PBE0-D3(BJ)/SMD//B3LYP-D4 run on the aqueous cleavage of the Si-H bond of Si(OH)F2-H by HF2⁻, 3 further explicit waters, etchant at 1 mol/L, associative path (remark: this method missed its lab check; in ωB97M-V/SMD it lies below a neighboring minimum, so is no barrier from that side) finished: activation free energy from the separated reactants to the first transition state (Si–F bond formation) at 25 °C = 19.2 kJ mol⁻¹